Computed values

[r2SCAN on HSE06 geometries] low quartz (silicon dioxide), oxygen monovacancy neighboring carbon incorporated on the silicon sublattice, charge +1, spin 1/2, about C1 symmetry, nucleus: O with 2 Si at 1.62 Å, 1.62 Å from the atom with the most spin, the lower in isotropic coupling's size of 2 such (remark: this charge is never the stable one): ¹⁷O quadrupolar coupling constant CQ = -5.24 MHz, net unpaired spin inside the atomic Voronoi polyhedron = 0.053 electrons
[r2SCAN on HSE06 geometries] monoclinic HfO2 [P21/c], La on Hf's site, charge +2, spin 3/2, about C1 symmetry, nucleus: O with 3 Hf at 2.13 to 2.17 Å, 1 La at 2.37 Å and 1 O at 2.37 Å, 2.37 Å from the atom with the most spin (remark: a lower, rearranged state exists): ¹⁷O quadrupolar coupling constant CQ = 0.54 MHz, net unpaired spin inside the atomic Voronoi polyhedron = 0.067 electrons
[r2SCAN on HSE06 geometries] alpha-aluminium oxide [R-3c, #167], hydrogen in an interstitial position neighboring carbon incorporated on the oxygen sublattice, charge 0, spin 1/2, about C1 symmetry, nucleus: O with 4 Al at 1.86 to 1.99 Å, 2.72 Å from the atom with the most spin: ¹⁷O quadrupolar coupling constant CQ = 2.36 MHz, net unpaired spin inside the atomic Voronoi polyhedron = 0.037 electrons